At the r2SCAN ΔSCF on r2SCAN+rVV10 geometries level, an F atom (bonded to Si of the surface) of reacted NF3 (split into CH3F2N (with CH3 from the slab, with no bond to the surface) and F (on Si)) on amorphous SiO₂ with 4.1 Si-CH₃ groups/nm² (coverage 0.69 per nm²) (remark: its lab check passed, but had no case like this; one small patch, and a learned potential made the glass; other products may be lower) shows a core-level F 1s binding energy (from the vacuum level of the adsorbate-free surface, calibrated to one measured line) of 691.93 eV.
At the PBEsol ΔSCF on r2SCAN+rVV10 geometries level, an F atom (bonded to 3 Rh of the surface; one of 2 alike) of reacted F2 (split into 2 × F (on Rh)) on adsorbate-free Rh(111) (coverage 1.01 per nm²) (remark: its lab check passed, but had no case like this; other products may be lower) shows a core-level F 1s binding energy (from the Fermi level, calibrated to one measured line) of 682.85 eV.
At the PBEsol ΔSCF on r2SCAN+rVV10 geometries level, an F atom (bonded to Si of the surface; accepting an H bond from O) of reacted NF3 (split into N (on Si) and 3 × F (on Si)) on Si(100)-(2×1), with one OH and one H on each dimer, and every OH on the same side of the row (coverage 0.85 per nm²) (remark: other products may be lower) shows a core-level F 1s binding energy (from the vacuum level of the adsorbate-free surface, calibrated to one measured line) of 689.42 eV.
According to PBEsol ΔSCF on r2SCAN+rVV10 geometries, an F atom (bonded to Al, and to Cu of the surface; one of 2 alike) of intact adsorbed AlF3 on adsorbate-free Cu(111) (coverage 1.14 per nm²) (remark: its lab check passed, but had no case like this) has a core-level F 1s binding energy (from the Fermi level, calibrated to one measured line) of 684.20 eV.
According to HSE06 ΔSCF on r2SCAN+rVV10 geometries, an F atom (in F5W; bonded to W; F-W 1.85 Å) of the adsorbed product of the step O-H* + WF6 → O-WF5* + HF on hydroxylated monoclinic HfO₂(1̄11) surface (2.3 terminal OH/nm², 2.3 bridging OH/nm²) (coverage 0.76 per nm²) (remark: its lab check passed, but had no case like this; the product may have lower forms) has a core-level F 1s binding energy (from the vacuum level of the adsorbate-free surface, calibrated to one measured line) of 689.84 eV.
According to r2SCAN ΔSCF on r2SCAN+rVV10 geometries, an F atom (bonded to B, and to Al of the surface) of intact adsorbed BF3 on bare alpha-Al₂O₃ (0001) (coverage 0.73 per nm²) (remark: its lab check passed, but had no case like this; partly dissociated, with a bond stretched by over 18%) has a core-level F 1s binding energy (from the vacuum level of the adsorbate-free surface, calibrated to one measured line) of 691.98 eV.
According to RPBE ΔSCF on r2SCAN+rVV10 geometries, an F atom (bonded to C; F-C 1.34 Å; one of 3 alike) of gaseous hexafluoroacetylacetone (enol) (Hhfac) (isolated molecule) has a core-level F 1s binding energy (from the vacuum level, calibrated to one measured line) of 694.30 eV and a core-level F 1s binding-energy shift (relative to F bonded to H in gaseous HF) of -0.01 eV.
At the PBEsol ΔSCF on r2SCAN+rVV10 geometries level, an F atom (in F2S; bonded to S; one of 2 alike) of reacted SF6 (split into F2S (on Ta) and 4 × F (on Ta)) on bare, distorted (100) surface of cubic TaN (coverage 0.65 per nm²) (remark: its lab check passed, but had no case like this; the thin slab distorts; the surface is metastable, as it has a lower form; the slab is probably too thin, so it may be 0.4 eV off; other products may be lower) shows a core-level F 1s binding energy (from the Fermi level, calibrated to one measured line) of 686.02 eV.